| crystal | system | functional | remark | result |
|---|---|---|---|---|
| InAlP2 (space group P-4m2) in which Cd replaces 6.25% of the Al atoms (6.8×10²⁰ cm⁻³) | ordered alloy, periodically repeated neutral dopants, lattice constants fixed at the undoped r2SCAN values, no SOC | r2SCAN | the same calculation in HSE06 missed its lab check | calculated change in Eg on adding as many holes to the undoped host in jellium 0.028 eV; optical mass of the pristine host at the same hole density with compensating jellium 0.666 mₑ; unscreened Drude plasma frequency of the pure host with equivalent jellium-compensated hole doping 1.19 eV |
| MgZnO2 in space group Pmc2₁ doped to 2.6×10²¹ cm⁻³ with In on the Zn sublattice (12.5% of sites) | ordered alloy, periodically repeated neutral dopants, lattice constants fixed at the undoped r2SCAN values, no SOC | HSE06 on r²SCAN geometries | this method missed its lab check | calculated band-gap change ΔEg for jellium electron doping of the pure host to the same carrier concentration -0.304 eV; blue shift of the absorption edge of the undoped host at the same electron concentration in jellium 1.417 eV; electron optical effective mass (undoped host, same electron concentration, jellium background) 0.547 mₑ; bare plasma frequency ωp of the dopant-free host with equally many electrons in jellium 2.58 eV |
| BP (F-43m) with a substitutional germanium concentration of 2.7×10²¹ cm⁻³ (6.25% of the phosphorus sublattice) | neutral dopants in a periodic supercell, undoped r2SCAN lattice parameters, without SOC | r2SCAN | the same calculation in HSE06 missed its lab check | calculated change in Eg on adding as many holes to the undoped host in jellium 0.039 eV; optical mass of the pristine host at the same hole density with compensating jellium 0.448 mₑ; unscreened Drude plasma frequency of the pure host with equivalent jellium-compensated hole doping 2.87 eV |
| H-substituted rutile GeO2 (P42/mnm) ([H] = 7.5×10²⁰ cm⁻³, 1.04% of O sites) | neutral dopants in a periodic supercell, undoped r2SCAN lattice parameters, without SOC | TASK on r²SCAN geometries | the same calculation in HSE06 missed its lab check | calculated band-gap change ΔEg for jellium electron doping of the pure host to the same carrier concentration -0.006 eV; blue shift of the absorption edge of the undoped host at the same electron concentration in jellium 0.987 eV; electron optical effective mass (undoped host, same electron concentration, jellium background) 0.427 mₑ; bare plasma frequency ωp of the dopant-free host with equally many electrons in jellium 1.55 eV |
| cubic ZnS (F-43m) doped with I on 3.12% of the S sites (8.0×10²⁰ cm⁻³) | neutral dopants in a periodic supercell, undoped r2SCAN lattice parameters, without SOC | r2SCAN | the same calculation in HSE06 missed its lab check | calculated band-gap change ΔEg for jellium electron doping of the pure host to the same carrier concentration -0.018 eV |
| AlAs (F-43m) with Mg on 3.12% of the Al sites (6.8×10²⁰ cm⁻³) | periodic array of neutral dopants, at the undoped r2SCAN lattice, no spin-orbit coupling | LAK on r²SCAN geometries | the same calculation in HSE06 missed its lab check | calculated change in Eg on adding as many holes to the undoped host in jellium 0.021 eV; optical mass of the pristine host at the same hole density with compensating jellium 0.571 mₑ; unscreened Drude plasma frequency of the pure host with equivalent jellium-compensated hole doping 1.28 eV |
| GaAlAs2 (P-4m2) with Mg on 6.25% of the Al sites (6.8×10²⁰ cm⁻³) | ordered alloy, periodic array of neutral dopants, at the undoped r2SCAN lattice, no spin-orbit coupling | TASK on r²SCAN geometries | the same calculation in HSE06 missed its lab check | calculated change in Eg on adding as many holes to the undoped host in jellium 0.015 eV; optical mass of the pristine host at the same hole density with compensating jellium 0.481 mₑ; unscreened Drude plasma frequency of the pure host with equivalent jellium-compensated hole doping 1.40 eV |
| F-43m GaSb containing 5.5×10²⁰ cm⁻³ of Mg_Ga defects (3.12% of Ga sites) | periodic dopant array, charge state q = 0, cell fixed to the undoped r2SCAN+rVV10 lattice, no SOC | TASK on r²SCAN geometries | the same calculation in HSE06 missed its lab check | calculated change in Eg on adding as many holes to the undoped host in jellium 0.001 eV; blue shift of the absorption edge of the undoped host at the same hole concentration in jellium 0.505 eV; optical mass of the pristine host at the same hole density with compensating jellium 0.307 mₑ; unscreened Drude plasma frequency of the pure host with equivalent jellium-compensated hole doping 1.57 eV |
| R3m γ-InSe with 3.12% P_Se (P concentration 5.3×10²⁰ cm⁻³) | bulk vdW solid, neutral dopant array, 3-fold In-coordinated site in the lower half of the layer (z), undoped-host lattice parameters from r2SCAN+rVV10, site point group 3m, SOC off | HSE06 on r²SCAN+rVV10 geometries | this method missed its lab check; another form is close in energy, and other methods may prefer it | calculated change in Eg on adding as many holes to the undoped host in jellium -0.032 eV; blue shift of the absorption edge of the undoped host at the same hole concentration in jellium 0.604 eV; optical mass of the pristine host at the same hole density with compensating jellium 0.517 mₑ; unscreened Drude plasma frequency of the pure host with equivalent jellium-compensated hole doping 1.19 eV |
| F-43m BP containing 6.7×10²⁰ cm⁻³ of Ge_P defects (1.56% of P sites) | neutral dopants in a periodic supercell, undoped r2SCAN lattice parameters, without SOC | TASK on r²SCAN geometries | the same calculation in HSE06 missed its lab check | calculated change in Eg on adding as many holes to the undoped host in jellium 0.010 eV; optical mass of the pristine host at the same hole density with compensating jellium 0.354 mₑ; unscreened Drude plasma frequency of the pure host with equivalent jellium-compensated hole doping 1.62 eV |
| Br-doped InGaZnO4 (R3m, 2.78% of O sites substituted, 1.4×10²¹ cm⁻³) | Ga and Zn in separate layers, periodic neutral dopants, site beside 1 Ga and 3 Zn, undoped r2SCAN lattice, site symmetry m, no SOC | r2SCAN | the same calculation in HSE06 missed its lab check | calculated band-gap change ΔEg for jellium electron doping of the pure host to the same carrier concentration -0.002 eV; blue shift of the absorption edge of the undoped host at the same electron concentration in jellium 1.355 eV; electron optical effective mass (undoped host, same electron concentration, jellium background) 0.465 mₑ; bare plasma frequency ωp of the dopant-free host with equally many electrons in jellium 2.01 eV |
| cubic ZnS (F-43m) with Br on 3.12% of the S sites (8.0×10²⁰ cm⁻³) | periodic array of neutral dopants, at the undoped r2SCAN lattice, no spin-orbit coupling | TASK on r²SCAN geometries | the same calculation in HSE06 missed its lab check | calculated band-gap change ΔEg for jellium electron doping of the pure host to the same carrier concentration -0.052 eV |
| P63mc InN containing 2.0×10²¹ cm⁻³ of Sn_In substitutional defects (6.25% of In sites) | neutral dopants in a periodic supercell, undoped r2SCAN lattice parameters, without SOC | LAK on r²SCAN geometries | the same calculation in HSE06 missed its lab check | calculated band-gap change ΔEg for jellium electron doping of the pure host to the same carrier concentration -0.041 eV; blue shift of the absorption edge of the undoped host at the same electron concentration in jellium 2.250 eV; electron optical effective mass (undoped host, same electron concentration, jellium background) 0.556 mₑ; bare plasma frequency ωp of the dopant-free host with equally many electrons in jellium 2.23 eV |
| InAlP2 (space group P-4m2) with 12.5% of the In atoms replaced by Mg (1.4×10²¹ cm⁻³) | ordered alloy, periodically repeated neutral dopants, lattice constants fixed at the undoped r2SCAN values, no SOC | HSE06 on r²SCAN geometries | this method missed its lab check | calculated change in Eg on adding as many holes to the undoped host in jellium 0.011 eV; optical mass of the pristine host at the same hole density with compensating jellium 0.664 mₑ; unscreened Drude plasma frequency of the pure host with equivalent jellium-compensated hole doping 1.68 eV |
| Si3Ge (space group P-4m2) with 12.5% of the Ge atoms replaced by Tl (1.5×10²¹ cm⁻³) | ordered alloy, periodically repeated neutral dopants, lattice constants fixed at the undoped r2SCAN values, no SOC | HSE06 on r²SCAN geometries | this method missed its lab check | calculated change in Eg on adding as many holes to the undoped host in jellium -0.002 eV; optical mass of the pristine host at the same hole density with compensating jellium 0.374 mₑ; unscreened Drude plasma frequency of the pure host with equivalent jellium-compensated hole doping 2.36 eV |
| F-43m AlAs containing 6.8×10²⁰ cm⁻³ of Si_As defects (3.12% of As sites) | neutral dopants in a periodic supercell, undoped r2SCAN lattice parameters, without SOC | r2SCAN | the same calculation in HSE06 missed its lab check | calculated change in Eg on adding as many holes to the undoped host in jellium 0.025 eV; optical mass of the pristine host at the same hole density with compensating jellium 0.554 mₑ; unscreened Drude plasma frequency of the pure host with equivalent jellium-compensated hole doping 1.30 eV |
| GaAlAs2 (space group P-4m2) in which Si replaces 1.56% of the As atoms (3.4×10²⁰ cm⁻³) | ordered alloy, periodically repeated neutral dopants, lattice constants fixed at the undoped r2SCAN values, no SOC | LAK on r²SCAN geometries | the same calculation in HSE06 missed its lab check | calculated change in Eg on adding as many holes to the undoped host in jellium 0.004 eV; blue shift of the absorption edge of the undoped host at the same hole concentration in jellium 0.156 eV; optical mass of the pristine host at the same hole density with compensating jellium 0.484 mₑ; unscreened Drude plasma frequency of the pure host with equivalent jellium-compensated hole doping 0.988 eV |
| F-43m InSb containing 2.3×10²⁰ cm⁻³ of Si_Sb defects (1.56% of Sb sites) | periodic dopant array, charge state q = 0, cell fixed to the undoped r2SCAN+rVV10 lattice, no SOC | TASK on r²SCAN geometries | the same calculation in HSE06 missed its lab check | calculated change in Eg on adding as many holes to the undoped host in jellium 0.002 eV; blue shift of the absorption edge of the undoped host at the same hole concentration in jellium 0.272 eV; optical mass of the pristine host at the same hole density with compensating jellium 0.353 mₑ; unscreened Drude plasma frequency of the pure host with equivalent jellium-compensated hole doping 0.938 eV |
| substitutionally Ti-doped Zn2SnO4 (P4122) (12.5% of Zn sites, 3.1×10²¹ cm⁻³) | charge-neutral periodic doping, site bonded to 6 oxygen atoms, cell fixed to the undoped r2SCAN lattice, no spin-orbit interaction | HSE06 on r²SCAN geometries | this method missed its lab check | calculated band-gap change ΔEg for jellium electron doping of the pure host to the same carrier concentration -0.291 eV; blue shift of the absorption edge of the undoped host at the same electron concentration in jellium 1.766 eV; electron optical effective mass (undoped host, same electron concentration, jellium background) 0.539 mₑ; bare plasma frequency ωp of the dopant-free host with equally many electrons in jellium 2.81 eV |
| La-substituted cubic SrTiO3 (Pm-3m) ([La] = 1.0×10²¹ cm⁻³, 6.25% of Sr sites) | neutral dopants in a periodic supercell, undoped r2SCAN lattice parameters, without SOC | LAK on r²SCAN geometries | the same calculation in HSE06 missed its lab check; forms that distort the whole host were lower | calculated band-gap change ΔEg for jellium electron doping of the pure host to the same carrier concentration 0.090 eV; electron optical effective mass (undoped host, same electron concentration, jellium background) 0.772 mₑ; bare plasma frequency ωp of the dopant-free host with equally many electrons in jellium 1.37 eV |
| 2H-WS2 (P63/mmc) with 6.25% of the S atoms replaced by Cl (2.3×10²¹ cm⁻³) | bulk layered host, neutral dopants in periodic supercell geometry, lattice held at undoped r2SCAN+rVV10 values, site sym. 3m, w/o SOC | HSE06 on r²SCAN+rVV10 geometries | this method missed its lab check; another form is close in energy, and other methods may prefer it | calculated band-gap change ΔEg for jellium electron doping of the pure host to the same carrier concentration -0.037 eV |
| substitutionally Cl-doped Zn2SnO4 (P4122) (6.25% of O sites, 3.1×10²¹ cm⁻³) | periodic array of neutral dopants, site beside 3 Zn and 1 Sn, at the undoped r2SCAN lattice, no spin-orbit coupling | LAK on r²SCAN geometries | the same calculation in HSE06 missed its lab check | calculated band-gap change ΔEg for jellium electron doping of the pure host to the same carrier concentration -0.020 eV; blue shift of the absorption edge of the undoped host at the same electron concentration in jellium 1.897 eV; electron optical effective mass (undoped host, same electron concentration, jellium background) 0.571 mₑ; bare plasma frequency ωp of the dopant-free host with equally many electrons in jellium 2.73 eV |
| MgZnO2 in space group Pmc2₁ doped to 1.3×10²¹ cm⁻³ with Si on the Mg sublattice (6.25% of sites) | ordered alloy, periodically repeated neutral dopants, lattice constants fixed at the undoped r2SCAN values, no SOC | r2SCAN | the same calculation in HSE06 missed its lab check | calculated band-gap change ΔEg for jellium electron doping of the pure host to the same carrier concentration -0.061 eV; blue shift of the absorption edge of the undoped host at the same electron concentration in jellium 1.540 eV; electron optical effective mass (undoped host, same electron concentration, jellium background) 0.599 mₑ; bare plasma frequency ωp of the dopant-free host with equally many electrons in jellium 2.47 eV |
| BP (F-43m) with a substitutional silicon concentration of 2.7×10²¹ cm⁻³ (6.25% of the phosphorus sublattice) | neutral dopants in a periodic supercell, undoped r2SCAN lattice parameters, without SOC | r2SCAN | the same calculation in HSE06 missed its lab check | calculated change in Eg on adding as many holes to the undoped host in jellium 0.039 eV; optical mass of the pristine host at the same hole density with compensating jellium 0.448 mₑ; unscreened Drude plasma frequency of the pure host with equivalent jellium-compensated hole doping 2.87 eV |
| AlSb (F-43m) with Mg on 3.12% of the Al sites (5.4×10²⁰ cm⁻³) | periodic array of neutral dopants, at the undoped r2SCAN+rVV10 lattice, no spin-orbit coupling | LAK on r²SCAN geometries | the same calculation in HSE06 missed its lab check | calculated change in Eg on adding as many holes to the undoped host in jellium 0.014 eV; optical mass of the pristine host at the same hole density with compensating jellium 0.422 mₑ; unscreened Drude plasma frequency of the pure host with equivalent jellium-compensated hole doping 1.32 eV |
| beryllium-doped silicon (Fd-3m) with a substitutional dopant concentration of 3.9×10²⁰ cm⁻³ (0.781 at.%) | neutral dopants in a periodic supercell, undoped r2SCAN lattice parameters, without SOC | HSE06 on r²SCAN geometries | this method missed its lab check | calculated change in Eg on adding as many holes to the undoped host in jellium -0.009 eV; optical mass of the pristine host at the same hole density with compensating jellium 0.367 mₑ; unscreened Drude plasma frequency of the pure host with equivalent jellium-compensated hole doping 1.71 eV |
| diamond:B (Fd-3m host, 0.781% B occupancy of the C sites, 1.4×10²¹ dopants per cm³) | neutral dopants in a periodic supercell, undoped r2SCAN lattice parameters, without SOC | r2SCAN | the same calculation in HSE06 missed its lab check | calculated change in Eg on adding as many holes to the undoped host in jellium 0.013 eV; optical mass of the pristine host at the same hole density with compensating jellium 0.496 mₑ; unscreened Drude plasma frequency of the pure host with equivalent jellium-compensated hole doping 1.96 eV |
| 3C-SiC (F-43m) with S on 1.56% of the Si sites (7.6×10²⁰ cm⁻³) | periodic array of neutral dopants, at the undoped r2SCAN lattice, site symmetry -43m, no spin-orbit coupling | LAK on r²SCAN geometries | the same calculation in HSE06 missed its lab check; another form is close in energy, and other methods may prefer it | calculated band-gap change ΔEg for jellium electron doping of the pure host to the same carrier concentration -0.051 eV; electron optical effective mass (undoped host, same electron concentration, jellium background) 0.377 mₑ; bare plasma frequency ωp of the dopant-free host with equally many electrons in jellium 2.35 eV |
| F-43m AlAs containing 6.8×10²⁰ cm⁻³ of S_As defects (3.12% of As sites) | neutral dopants in a periodic supercell, undoped r2SCAN lattice parameters, without SOC | TASK on r²SCAN geometries | the same calculation in HSE06 missed its lab check | calculated band-gap change ΔEg for jellium electron doping of the pure host to the same carrier concentration -0.054 eV; electron optical effective mass (undoped host, same electron concentration, jellium background) 0.383 mₑ; bare plasma frequency ωp of the dopant-free host with equally many electrons in jellium 1.57 eV |
| InAlP2 (P-4m2) with C on 6.25% of the P sites (1.4×10²¹ cm⁻³) | ordered alloy, periodic array of neutral dopants, at the undoped r2SCAN lattice, no spin-orbit coupling | TASK on r²SCAN geometries | the same calculation in HSE06 missed its lab check; the band edge that is followed isn't the host's outermost in this method | calculated change in Eg on adding as many holes to the undoped host in jellium 0.064 eV |
| F-43m GaP containing 7.7×10²⁰ cm⁻³ of Be_Ga defects (3.12% of Ga sites) | neutral dopants in a periodic supercell, undoped r2SCAN lattice parameters, without SOC | r2SCAN | the same calculation in HSE06 missed its lab check | calculated change in Eg on adding as many holes to the undoped host in jellium 0.024 eV; optical mass of the pristine host at the same hole density with compensating jellium 0.458 mₑ; unscreened Drude plasma frequency of the pure host with equivalent jellium-compensated hole doping 1.52 eV |
| anatase TiO2 (I41/amd) with F on 3.12% of the O sites (1.8×10²¹ cm⁻³) | periodic array of neutral dopants, at the undoped r2SCAN lattice, no spin-orbit coupling | TASK on r²SCAN geometries | the same calculation in HSE06 missed its lab check | calculated band-gap change ΔEg for jellium electron doping of the pure host to the same carrier concentration 0.104 eV; electron optical effective mass (undoped host, same electron concentration, jellium background) 1.13 mₑ; bare plasma frequency ωp of the dopant-free host with equally many electrons in jellium 1.50 eV |